DFT results

Crystal & Symmetry & Theory & Remark & CBM effective mass [mₑ] \\
\hline
triclinic PbZr2Ca2GeO10 & P1 & AM05 & - & 0.78 \\
tetragonal ScBa2O3F & P4/nmm & r2SCAN+D3(BJ)-ATM & - & 0.63 \\
orthorhombic NaKCs2OAt2 & Immm & r²SCAN & - & 0.31 \\
trigonal ordered CdBeS0.5Se1.5 & P3m1 & rMS-RPBEl & - & 0.19 \\
rhombohedral Bi2BeCs4 & R-3m & r²SCAN & - & 0.27 \\
monoclinic SnHfSe3S & Cm & HSE06+D3(BJ) & doubtful & 0.46 \\
CsRbSnBrCl3I2 & C2 & r²SCAN & - & 0.50 \\
monoclinic Sn2ZnPb3S6 & C2/m & r²SCAN & - & 0.17 \\